Calculations on oxygen vacancy (V_O) close to the interface between amorphous Al₂O₃ and amorphous SiO₂ (3.0 Å into the amorphous SiO2 from interface 2, at a site bonded to 2 Si) with HSE06 hybrid DFT (remark: one site in one model; shallow levels aren't counted) yield a stable charge state at the VBM of amorphous Al₂O₃ of 2 e and a stable charge state at the CBM of amorphous Al₂O₃ of 0.00 e.